GGA-PBEsol run on Ge3 Ta5 [Fmmm], gallium dopant on a germanium site (9-fold site), substitution level 1/12 finished: electronic DOS in a window of about ±0.4 eV centered on the Fermi energy = 0.346 states/eV per atom
GGA-PBEsol run on B1 Na1 S2 [P2_1/c], (110) slab, film thickness 8.5 Å finished: ionization potential = 5.10 eV
revPBE run on rock-salt SnTe [Fm-3m], Cu substituting for Sn, 1 in 16 finished: theoretical gap between the highest occupied and lowest unoccupied levels = 0.000 eV
PBE+D3(BJ) run on Mo1 Se4 W1 [Pmmn], free-standing 2D crystal, number of layers: 1 finished: mean NN distance = 2.532 Å, thickness between the outermost atoms = 3.360 Å, unit cell dimension a = 3.284 Å, b-axis length = 5.690 Å